DFT results

According to RPBE, Ru$_{3}$Ge/Ru(0001) (ε = −2%, T = 100 °C) has a d-band centre of -1.57 eV, a lowest exchange energy with the second layer of 1.62 eV and a CO adsorption energy of -1.47 eV.